DFT results

Formula	Space group	Case	Functional	Remark	Result
moissanite-6H (silicon carbide)	-	Nb dopant on a Si site (NbSi) (site 2 of 3), 1 out of 24	DFT-PBEsol	doubtful	net spin moment of the cell 0.125 μB; largest spin moment on one atom 0.049 μB
Na2UI6	R-3	sheet, 1 layer	rVV10	-	mean distance to the nearest neighbour 3.087 Å; height between the outermost atoms 3.638 Å; lattice constant a 7.712 Å
Au2 Cu1 Pd2	C2/m	-	DFT-HSE06	-	density of states within about 0.2 eV of the Fermi level 0.224 states/eV per atom
Ga1 Ge1 Ir2 La1 (1 0 0)	P4/nmm	6.3 Å slab	r²SCAN+D3(BJ)	-	work function 3.92 eV
Cl1 Cs1 H1 O1 Rb1 (0 1 0)	Cm	6.5 Å slab	DFT-PBEsol	-	surface energy 0.29 J/m²
Rh1 Ta4 (1 1 0)	I4/m	10.1 Å slab	HSE12+SOC	-	density of states within about 0.2 eV of the Fermi level 0.749 states/eV per atom
P1 S1 U1 (1 0 0)	P4/nmm	5.6 Å slab	DFT-r2SCAN	-	work function 3.84 eV
Ta4Sn8Pt4PSe31	P3m1	-	r²SCAN+rVV10	-	density of states within about 0.4 eV of the Fermi level 0.247 states/eV per atom
EuAl2Ge2	P-3m1	(11-20) surface, 4.2 Å film	DFT-PBEsol	-	spin polarisation near the Fermi level 94.78 %; largest spin moment on one atom 6.819 μB
Rh2 Y1 Zn3	P6/mmm	Li dopant on a Zn site (LiZn), 1 out of 18	N12	-	density of states within about 0.4 eV of the Fermi level 0.657 states/eV per atom
Al1 Na1 Se2	C2/m	-	HISS	doubtful	hole mass (harmonic mean over directions) 0.617 m_e
As1 S2	P2_1	-	rVV10	-	energy of formation -0.22 eV per atom